Calculated properties

Compound	Symmetry	Functional	Direct absorption onset at α = 1 μm⁻¹ [eV]	Computed excess of the optical onset over the energy gap [eV]	Direct absorption onset at α = 10 μm⁻¹ [eV]	Direct-transition absorption coefficient α(589 nm) [per μm]	Limiting efficiency of a 0.5-micrometre-thick solar cell based on the direct absorption spectrum [%]
BaBe$_{2}$As$_{2}$O$_{8}$	P-3m1	r2SCAN shifted to the HSE06 gap	6.70	0.74	7.30	0.00	0.0